## 4H-silicon carbide, F–Ge complex (F<sub>C</sub>–Ge<sub>Si</sub>), 4H polytype, charge 0, spin 1/2, on the hexagonal site of Si and the quasi-cubic site of C, about C1 symmetry, nucleus: F with 1 Si at 1.65 Å, part of the defect, 2.27 Å from the atom with the most spin
HSE06 results
remark: in a test radical the isotropic part was over 25% off the all-electron value
¹⁹F principal hyperfine coupling constant (smallest in magnitude): 136 MHz
principal value of A(¹⁹F) with the second-largest magnitude: 137 MHz
largest-magnitude principal value of the ¹⁹F hyperfine tensor: 181 MHz
core-electron contribution A<sub>1c</sub> to the ¹⁹F Fermi contact term: -6.49 MHz

## ordered Hf<sub>0.5</sub>Zr<sub>0.5</sub>O<sub>2</sub> (Pc, No. 7), F–La complex (F<sub>O</sub>–La<sub>Zr</sub>), polar orthorhombic phase, Hf and Zr in alternate (001) planes, charge -1, spin 1/2, on the O site with 1 Hf and 2 Zr at a mean 2.11 Å, about C1 symmetry, nucleus: F with 1 Zr at 2.17 Å, 1 Hf at 2.18 Å and 1 La at 2.45 Å, part of the defect, 2.17 Å from the atom with the most spin
HSE06 results
remark: this charge is never the stable one; in a test radical the isotropic part was over 25% off the all-electron value
¹⁹F principal hyperfine coupling constant (smallest in magnitude): -15.7 MHz
principal value of A(¹⁹F) with the second-largest magnitude: 16.5 MHz
largest-magnitude principal value of the ¹⁹F hyperfine tensor: -16.7 MHz
core-electron contribution A<sub>1c</sub> to the ¹⁹F Fermi contact term: -3.48 MHz

## tetragonal rutile stannic oxide, F–In complex (F<sub>O</sub>–In<sub>Sn</sub>), charge +1, spin 1/2, about Cs symmetry, nucleus: F with 2 Sn at 2.16 to 2.17 Å and 1 In at 2.32 Å, part of the defect, 3.33 Å from the atom with the most spin
HSE06 results
remark: in a test radical the isotropic part was over 25% off the all-electron value
¹⁹F principal hyperfine coupling constant (smallest in magnitude): -1.20 MHz
principal value of A(¹⁹F) with the second-largest magnitude: -4.34 MHz
largest-magnitude principal value of the ¹⁹F hyperfine tensor: -4.98 MHz
core-electron contribution A<sub>1c</sub> to the ¹⁹F Fermi contact term: 0.71 MHz

## baddeleyite-type hafnia, F–La complex (F<sub>O</sub>–La<sub>Hf</sub>), charge +1, spin 1/2, on the O site with 3 Hf at a mean 2.08 Å, about C1 symmetry, nucleus: F with 2 Hf at 2.08 to 2.23 Å and 1 La at 2.32 Å, part of the defect, 3.11 Å from the atom with the most spin
HSE06 results
remark: in a test radical the isotropic part was over 25% off the all-electron value
¹⁹F principal hyperfine coupling constant (smallest in magnitude): -0.81 MHz
principal value of A(¹⁹F) with the second-largest magnitude: -1.96 MHz
largest-magnitude principal value of the ¹⁹F hyperfine tensor: 2.58 MHz
core-electron contribution A<sub>1c</sub> to the ¹⁹F Fermi contact term: 0.02 MHz

## sapphire (aluminum oxide), F–Zn complex (F<sub>O</sub>–Zn<sub>Al</sub>), charge -1, spin 1/2, about C1 symmetry, nucleus: F with 2 Al at 1.75 to 2.10 Å and 1 Zn at 2.06 Å, part of the defect, 2.06 Å from the atom with the most spin
HSE06 results
remark: this charge is never the stable one; in a test radical the isotropic part was over 25% off the all-electron value
¹⁹F principal hyperfine coupling constant (smallest in magnitude): 1761 MHz
principal value of A(¹⁹F) with the second-largest magnitude: 1769 MHz
largest-magnitude principal value of the ¹⁹F hyperfine tensor: 2229 MHz
core-electron contribution A<sub>1c</sub> to the ¹⁹F Fermi contact term: -64.8 MHz